DFT results

PET-OMAD-S (machine-learned potential) gives a (0 0 1) slab of W2MoSi6 (C222, No. 21) (6.6 Å slab) a surface energy per unit area of 2.1 J/m2.